First-principles data

FeBi2Se4 (space group R-3m), sheet, 1 layer / rev-vdW-DF2 / average nearest-neighbor distance ⟨d$_{NN}$⟩ 2.765 Å / vertical height h between the lowest and highest atoms 10.05 Å / cell parameter a 4.011 Å
manganese disulphide (MnS$_{2}$) (space group P$\bar{1}$, no. 2), nanosheet, 1 layer / r2SCAN+D3(BJ) / average nearest-neighbor distance ⟨d$_{NN}$⟩ 2.205 Å / vertical height h between the lowest and highest atoms 3.199 Å / cell parameter a 6.045 Å / lattice parameter b 6.150 Å
SnHfGe2 (space group R3m), (11-20) surface, 4.3 Å film / DFT-PBE (remark: doubtful: the cells may differ in a second way, such as a distortion that only some of them made, so their differences needn't come from the stated change) / average nearest-neighbor distance ⟨d$_{NN}$⟩ 2.739 Å / separation of the film's two opposite outermost atomic planes 2.614 Å / shortest nearest-neighbor distance 2.668 Å
(11$\bar{2}$0) ordered In$_{0.5}$Al$_{0.5}$N surface (space group R3m, no. 160), 9.9 Å film / DFT-r2SCAN / average nearest-neighbor distance ⟨d$_{NN}$⟩ 1.915 Å / separation of the film's two opposite outermost atomic planes 8.703 Å / shortest nearest-neighbor distance 1.804 Å
TiVO4 (space group I-4m2), (100) surface, 7.5 Å film / DFT-PBE / average nearest-neighbor distance ⟨d$_{NN}$⟩ 1.830 Å / separation of the film's two opposite outermost atomic planes 6.106 Å / shortest nearest-neighbor distance 1.731 Å
(100) SmPtSi$_{3}$ surface (space group I4mm, no. 107), 4.3 Å film / DFT-PBE / average nearest-neighbor distance ⟨d$_{NN}$⟩ 2.576 Å / separation of the film's two opposite outermost atomic planes 2.437 Å / shortest nearest-neighbor distance 2.427 Å
(11$\bar{2}$0) Ga$_{2}$AlPAs$_{2}$ surface (space group P3m1, no. 156), 8.0 Å film / DFT-PBE / average nearest-neighbor distance ⟨d$_{NN}$⟩ 2.410 Å / separation of the film's two opposite outermost atomic planes 6.623 Å / shortest nearest-neighbor distance 2.340 Å
TaGe2 (space group P6222), (0001) surface, 13.5 Å film / DFT-PBEsol / average nearest-neighbor distance ⟨d$_{NN}$⟩ 2.608 Å / separation of the film's two opposite outermost atomic planes 11.65 Å / shortest nearest-neighbor distance 2.548 Å